Simulation summary

| Compound | Symmetry | System | Method | Remark | Result |
|---|---|---|---|---|---|
| stibiocolumbite (SbNbO4) | - | biaxially strained by +1% in the (001) plane | PBEsol | - | strain energy 1.225 meV per atom; avg. in-plane stress (+ = tension) 1.458 GPa |
| Na2HCl | R-3m, rhombohedral | -2.4% (0001) biaxial strain, out-of-plane dimension fixed | PBEsol | - | strain energy 4.228 meV per atom; avg. in-plane stress (+ = tension) -1.531 GPa |
| TiO2 | P3121, trigonal | +1.5% uniaxial strain parallel to [0001] | GFN1-xTB (tight binding) | - | strain energy 0.541 meV per atom; applied uniaxial stress (σ > 0 for tension) 0.689 GPa |
| Mg4Zn3O7 | R3m | -0.5% biaxial strain in the (0001) plane | rigid-ion Morse (force field) | - | strain energy 0.538 meV per atom; avg. in-plane stress (+ = tension) -1.870 GPa |
| Zn4Cu4AsP3 | P-43m, cubic | biaxially strained by -3% in the (001) plane | r2SCAN+rVV10 | doubtful | strain energy 9.882 meV per atom |
| Zn2SeTe | R3m | -3% biaxial strain in the (0001) plane, other dimensions held | PET-MAD-S 1.6 (machine-learned potential) | - | strain energy 19.60 meV per atom; avg. in-plane stress (+ = tension) -4.377 GPa |
| MgKP | P4/nmm, tetragonal | biaxially strained by -4.5% in the (110) plane | PBEsol | - | strain energy 27.27 meV per atom; avg. in-plane stress (+ = tension) -4.346 GPa |
| Zn2MgCdTe4 | Pmm2, orthorhombic | +3% uniaxial strain parallel to [010] | MACE-MPA-0 (machine-learned potential) | - | strain energy 3.681 meV per atom; applied uniaxial stress (σ > 0 for tension) 1.177 GPa |
| Ti3CN2 | P-3m1 | +1.5% biaxial strain in the (0001) plane | CHGNet 0.3.0 (machine-learned potential) | - | strain energy 4.719 meV per atom; avg. in-plane stress (+ = tension) 5.012 GPa |
| Sr2ZnS3 | Pnma | -2.4% biaxial strain in the (001) plane | PET-OMAD-S (machine-learned potential) | - | strain energy 8.963 meV per atom; avg. in-plane stress (+ = tension) -2.724 GPa |
| Mg3CTe | Pm-3m, cubic | biaxially strained by +1.6% in the (001) plane | PBEsol | - | strain energy 3.966 meV per atom; avg. in-plane stress (+ = tension) 2.194 GPa |
| SnSiO4 | P21/c, monoclinic | +2% uniaxial strain parallel to [100] | rigid-ion Morse (force field) | - | strain energy 4.063 meV per atom; applied uniaxial stress (σ > 0 for tension) 6.395 GPa |
| InGaAlP3 | P3m1 | +2.25% biaxial strain in the (11-20) plane, other dimensions held | PET-OMAD-S (machine-learned potential) | - | strain energy 11.80 meV per atom; avg. in-plane stress (+ = tension) 3.672 GPa |
| CoB | Pnma | -0.8% biaxial strain in the (001) plane | LDA | - | strain energy 1.679 meV per atom; avg. in-plane stress (+ = tension) -4.647 GPa |
| fluorite-type CoSi2 | Fm-3m, cubic | biaxially strained by -3% in the (001) plane | GFN1-xTB (tight binding) | - | strain energy 11.41 meV per atom; avg. in-plane stress (+ = tension) -4.045 GPa |
| GeSi2N4 | P21/m, monoclinic | biaxially strained by -1% in the (001) plane | PBE | - | strain energy 2.967 meV per atom; avg. in-plane stress (+ = tension) -4.167 GPa |
| bismoclite (BiOCl) | - | -1% uniaxial strain parallel to [001] | LDA | - | strain energy 0.308 meV per atom; applied uniaxial stress (σ > 0 for tension) -0.541 GPa |
| Fe3MnGe8 | C222, orthorhombic | -1% uniaxial strain parallel to [010] | PET-OMat-S (machine-learned potential) | - | strain energy 0.956 meV per atom; applied uniaxial stress (σ > 0 for tension) -2.096 GPa |
| cubic TiCaO3 | Pm-3m, cubic | +2% (001) biaxial strain, out-of-plane dimension fixed | r2SCAN | - | strain energy 12.77 meV per atom; avg. in-plane stress (+ = tension) 8.492 GPa |
| MoReS2Te2 | Imm2 | +2.4% biaxial strain in the (001) plane | PET-OMAD-S (machine-learned potential) | - | strain energy 6.201 meV per atom; avg. in-plane stress (+ = tension) 1.694 GPa |
| B27 TiSi | - | +3.6% (001) biaxial strain, out-of-plane dimension fixed | PET-OMat-S (machine-learned potential) | - | strain energy 38.29 meV per atom; avg. in-plane stress (+ = tension) 10.50 GPa |
| SiO2 | C2/c, monoclinic | -1.5% uniaxial strain parallel to [010] | PBEsol | - | strain energy 0.643 meV per atom; applied uniaxial stress (σ > 0 for tension) -0.398 GPa |
| Ni3Sb2PCl | C2, monoclinic | -1% uniaxial strain parallel to [001] | SevenNet-l3i5 (machine-learned potential) | - | strain energy 0.364 meV per atom; applied uniaxial stress (σ > 0 for tension) -0.666 GPa |
| Zn2CdMgS4 | P3m1, trigonal | -1.5% uniaxial strain parallel to [11-20] | SevenNet-l3i5 (machine-learned potential) | - | strain energy 0.958 meV per atom; applied uniaxial stress (σ > 0 for tension) -0.919 GPa |
| monoclinic Mo2ZrO8 | C2/c, monoclinic | biaxially strained by +1.5% in the (010) plane | PET-OMat-S (machine-learned potential) | - | strain energy 2.636 meV per atom; avg. in-plane stress (+ = tension) 2.120 GPa |
| Sn2Ni8ZrBa | Cmmm, orthorhombic | -1.5% uniaxial strain parallel to [100] | MACE-MPA-0 (machine-learned potential) | - | strain energy 1.322 meV per atom; applied uniaxial stress (σ > 0 for tension) -1.802 GPa |
| GaInSb2 | P3m1, trigonal | biaxially strained by +2% in the (0001) plane | WC | - | strain energy 7.372 meV per atom; avg. in-plane stress (+ = tension) 1.748 GPa |
| Ag4ClI3 | P3m1, trigonal | +2% uniaxial strain parallel to [11-20] | PET-MAD-S 1.6+D3(BJ) (machine-learned potential) | - | strain energy 0.535 meV per atom; applied uniaxial stress (σ > 0 for tension) 0.292 GPa |
| AlGaIn2O6 | P-6m2, hexagonal | biaxially strained by -1% in the (11-20) plane | MACE-MPA-0 (machine-learned potential) | - | strain energy 1.846 meV per atom; avg. in-plane stress (+ = tension) -2.537 GPa |
| In3Ga2As2Sb3 | Cm | -0.75% uniaxial strain along [100] | PBEsol | - | strain energy 0.446 meV per atom; applied uniaxial stress (σ > 0 for tension) -0.608 GPa |
| Sn2ZrHfSe8 | - | 2D slab, -2.4% uniaxial strain along the shortest lattice vector | LDA | doubtful | strain energy 1.397 meV per atom |
| MgZn3O4 | P3m1 | +1.2% biaxial strain in the (11-20) plane | PET-OMat-S (machine-learned potential) | - | strain energy 2.069 meV per atom; avg. in-plane stress (+ = tension) 2.286 GPa |